Simulation summary

r2SCAN+SOC gives WZrC2 (P-6) a formation energy per atom of -0.05 eV/atom.

PET-OMAD-S (machine-learned potential) gives ordered Cd0.8Mg0.2Se (I-4m2) a formation energy per atom of -0.69 eV/atom.

DFT (r2SCAN) predicts that Fr4Br3I (Cmmm) has a formation energy per atom of -1.98 eV/atom.

PET-OMAD-S (machine-learned potential) predicts that Al2BiP (I-42d) has a formation energy per atom of -0.18 eV/atom.

PET-OMAD-S (machine-learned potential) predicts that ordered Cs0.5K0.5CuCdS2 (Cmm2) has a formation energy per atom of -0.70 eV/atom.

PET-OMat-S (machine-learned potential) predicts that CaSiSr (F-43m) has a formation energy per atom of -0.39 eV/atom.

hybrid DFT (HSE06) predicts that AsFLaRh (P4/nmm) has a formation energy per atom of -2.25 eV/atom.

PET-OMat-S (machine-learned potential) predicts that AgAu3La2Si4 (C222) has a formation energy per atom of -0.64 eV/atom.

DFT (r2SCAN) gives Ba3Sr3O2S4 (Cm) a formation energy per atom of -2.49 eV/atom.

DFT (r2SCAN) predicts that GaO3Y (R3c) has a formation energy per atom of -2.99 eV/atom.

DFT (PBEsol) predicts that MgPd3Ti2 (P4/mmm) has a formation energy per atom of -0.60 eV/atom.

DFT (PBEsol) gives Hg4Te3Se (P-43m) a formation energy per atom of -0.15 eV/atom.

revTPSS predicts that RbRhSe2 (R-3m) has a formation energy per atom of -0.69 eV/atom.

r2SCAN-L predicts that BrClPb3S2 (Cm) (remark: doubtful: it includes the strain energy of another functional's geometry) has a formation energy per atom of -0.92 eV/atom.

Experiment gives AlF3 (R-3c) a formation enthalpy of -1497 kJ/mol, or -3.879 eV/atom (single crystal, 298 K). DFT (r2SCAN) gives α-aluminum trifluoride (R-3c) a formation energy per atom of -3.87 eV/atom.

hybrid DFT (HSE06) predicts that AsNi3Zn2 (R-3m) (remark: doubtful: it includes the strain energy of another functional's geometry) has a formation energy per atom of -0.25 eV/atom.

optB88-vdW predicts that Ba2Li2S4SeZr (C2/m) (remark: doubtful: it includes the strain energy of another functional's geometry) has a formation energy per atom of -1.93 eV/atom.

vdW-DF-C09 predicts that Au3CuLa2 (Pmm2) (remark: doubtful: it includes the strain energy of another functional's geometry) has a formation energy per atom of -0.60 eV/atom.

hybrid DFT (HSE06) gives cadmium carbodiimide (CdCN2) (I-4m2) a formation energy per atom of 0.09 eV/atom.

PET-OMat-S (machine-learned potential) gives CoSrZn6 (P4/mmm) a formation energy per atom of -0.06 eV/atom.

PET-OMat-S (machine-learned potential) gives CdSSe3Sn3 (R3m) a formation energy per atom of -0.44 eV/atom.

DFT (r2SCAN) predicts that ordered ZrS0.5Se0.5Te (P3m1) (remark: doubtful: it includes the strain energy of another functional's geometry) has a formation energy per atom of -1.19 eV/atom.

optB88-vdW gives PdTa2 (I4/mcm) a formation energy per atom of -0.08 eV/atom.

In the lab, WSe2 (P63/mmc) shows a formation enthalpy of -185.5 kJ/mol, or -0.6409 eV/atom (powder, 298.15 K, fluorine combustion calorimetry). r2SCAN+D3(BJ)-ATM gives 3R-tungsten(IV) selenide a formation energy per atom of -0.62 eV/atom.

hybrid DFT (HSE06) predicts that ordered Cd0.8Zn0.2S0.8Te0.2 (Imm2) has a formation energy per atom of -0.74 eV/atom.

hybrid DFT (HSE06) gives Bi2CuO6Ru (R3) (remark: not the ground state; doubtful) a formation energy per atom of -0.91 eV/atom.

DFT (LDA) gives Cu2GeHgS2Te2 (Fmm2) a formation energy per atom of -0.21 eV/atom.

DFT (r2SCAN) predicts that RuTaW4 (Cmm2) has a formation energy per atom of 0.01 eV/atom.

hybrid DFT (HSE06) predicts that N2NbV (Pmm2) ((2,2) superlattice) has a formation energy per atom of -1.22 eV/atom.

Experimentally, Ga2O3 (C2/m) has a formation enthalpy of -1089 kJ/mol (298.15 K). WC gives gallia (Ga2O3) (Ia-3) (remark: doubtful: it includes the strain energy of another functional's geometry) a formation energy per atom of -1.88 eV/atom.

DFT (r2SCAN) gives Ga2Al2BiSb3 (C2) a formation energy per atom of -0.19 eV/atom.

DFT (LDA) gives ordered Mg0.5Cd0.5In2O4 (F-43m) a formation energy per atom of -1.85 eV/atom.